Calculated properties

formula, symmetry, theory, remark, enthalpy of formation [eV per atom]
CsAlH2, No. 63, DFT (LDA), doubtful: it includes the strain energy of another functional's geometry, -0.27
CaScZn4, No. 47, DFT (LDA), -, -0.31
ZrVRu2, No. 225, MACE-MPA-0 (machine-learned potential), -, -0.32
LiNbTe2, No. 194, DFT-PBEsol, -, -0.70